Calculated properties

[r2SCAN] Cu3Co3O8 (C2221): maximum local magnetic moment = 2.56 μB, magnetization = 0.00 T
[r²SCAN+U] tetragonal strontium chromite: maximum local magnetic moment = 1.62 μB, magnetization = 0.00 T, energy by which FM order is favored over the best competing order = -62 meV per magnetic atom [experiment: ordered moment = 0.8 μB (tetragonal perovskite, for Cr, minority tetragonal phase)]